Calculated properties

Q: What does PBEsol give for Sb substituting for Te in a sheet of WTe2 (under +1% of biaxial strain in its plane, 12.5% Sb)?
A: The thickness between the outermost atoms is 3.845 Å, the average distance from the impurity site to the 3 nearest atoms is 2.773 Å and the areal strain based on area per atom is 0.000 %.

Q: What does PBEsol give for AlGaIrRu in P4mm, tetragonal?
A: The average volume per atom is 13.4 Å³/atom.

Q: What does r²SCAN give for the (111) L12 Pd3La surface (film thickness 9.6 Å)?
A: The electronic density of states near the Fermi level (within about 0.2 eV) is 0.343 states/eV per atom.

Task: estimate the vdW-DF-C09 result for the (010) surface of LaTaO4 in P2/c (11.3 Å film).
Answer: calculated band gap E_g 3.79 eV